Computed values

SnRuBa₂O₆ (space group Fm3̄m, No. 225); DFT-PBEsol; density of states within about 0.2 eV of the Fermi level: 0.455 states/eV per atom; spin polarisation near the Fermi level: -88.58 %; largest spin moment on one atom: 1.443 μB
fcc Sn, +1.2% uniaxial strain along [111]; DFT-PBEsol; density of states within about 0.2 eV of the Fermi level: 0.531 states/eV per atom; mean Fermi velocity: 15.02 10⁵ m/s
ordered InAs₀.₅Sb₀.₅ (space group R3̄m, No. 166); DFT-PBE; density of states within about 0.2 eV of the Fermi level: 0.545 states/eV per atom
C40 VSi₂ (space group P6₄22, No. 181), -0.8% uniaxial strain along [11-20]; DFT-PBEsol; density of states within about 0.2 eV of the Fermi level: 0.588 states/eV per atom; energy relative to the unstrained cell: 1.002 meV/atom; uniaxial stress, positive in tension: -3.063 GPa
RuCo6Ni (space group Pm); TPSS; density of states within about 0.2 eV of the Fermi level: 1.191 states/eV per atom; spin polarisation near the Fermi level: -48.78 %; largest spin moment on one atom: 1.713 μB
SnV2CGe2 (space group P3m1); RPBE; density of states within about 0.2 eV of the Fermi level: 0.743 states/eV per atom
AgZr (space group R3̄m, No. 166); optB88-vdW; density of states within about 0.2 eV of the Fermi level: 1.014 states/eV per atom; mean Fermi velocity: 4.077 10⁵ m/s
WMoN2 (space group P-3m1), +3% uniaxial strain along [0001], other dimensions held; rSCAN; density of states within about 0.2 eV of the Fermi level: 0.472 states/eV per atom; mean Fermi velocity: 7.118 10⁵ m/s